First-principles data

Ag (space group #225), substitutional W on the Ag site at the 1/2⟨110⟩ edge dislocation, slip vector 1/2⟨110⟩ on (111), line sense along ⟨112⟩, one defect per 9.9 Å of dislocation length
functional: PBEsol
dNN(W) at the dislocation core: 2.78 Å
Löwdin Q(W), core site: -0.38 e
distance r from the core center, most stable site: 6.3 Å
excess Voronoi volume of the lowest-energy site, evaluated in the undecorated dislocation core: -1.3 %

SiC (space group #186), substitutional W on the Si site at the C core of the basal 90° Shockley partial dislocation, 4H polytype, Burgers vector 1/3⟨1-100⟩, line along ⟨11-20⟩, glide plane (0001), core structure: glide set, with the double-period reconstruction, one defect per 12.3 Å of line
functional: r2SCAN
dNN(W) at the dislocation core, q = 0: 1.83 Å
Löwdin atomic charge of W at the dislocation core (defect charge state 0): 1.16 e
distance of the lowest-energy site from the dislocation core centre, charge state 0: 0.6 Å
excess Voronoi volume of its most stable site in the clean dislocation core, for charge state 0: 5.9 %